First-principles data

[HSE06 hybrid DFT] W₂RuNi (P4/mmm, tetragonal), Ni-site Cu, site fraction 1/8: energy of substitution = 0.66 eV
[HLE17] InAl₄P₄Sb (R3m, rhombohedral), neutral vacancy on the P sublattice (site 4 of 4), 40-atom supercell (remark: doubtful: the moment doesn't fit the electron count, so bands are partly filled on this k-mesh): total spin moment per cell = 1.25 Bohr magnetons, largest atomic spin magnetic moment = 0.099 Bohr magnetons
[r2SCAN meta-GGA] NbCoAl5 (P4/mmm): average DOS within approximately ±0.4 eV of the Fermi level = 0.452 states/eV per atom
[DFT (PBEsol)] Hf₂Ti₃CN₄ (I4mm, tetragonal): K0 = 274 GPa
[r2SCAN+rVV10] RuPtNiAl3 (P4mm), (110) surface, 6.4 Å film (remark: doubtful: it includes the strain energy of another functional's geometry): E_surf = 1.98 J/m^2
[DFT (PBEsol)] Pt₂B (Pnnm, orthorhombic), (010) facet, 5.6 Å thick: calculated E_gap = 0.00 eV
[SevenNet-0 (machine-learned potential)] K₃CuC₄N₄ (R3c, rhombohedral), neutral vacancy on the N sublattice (site 1 of 2), 24-atom simulation cell, with respect to the elemental phases: formation energy = 5.42 eV
[r2SCAN meta-GGA] GeSbTe₃ (R3m, rhombohedral), nanosheet, 2 monolayers (remark: doubtful): average DOS within approximately ±0.2 eV of the Fermi level = 0.442 states/eV per atom
[vdW-DF2] Mg6W3O14N (Cm), close pair (remark: doubtful: it includes the strain energy of another functional's geometry): pair interaction energy E_int (negative values indicate attraction) = -1.958 eV
[r2SCAN+rVV10] Pb4F7I (Cmcm), neutral Pb vacancy (4-fold site), 24-atom cell, from the pure elements: formation energy = 5.81 eV
[SOGGA] Mg3Zr (P4/mmm), neutral Kr interstitial, 48-atom cell: average DOS within approximately ±0.4 eV of the Fermi level = 0.578 states/eV per atom
[DFT (PBEsol)] Ir₂Si (Pnma, orthorhombic): formation enthalpy = -0.51 eV/atom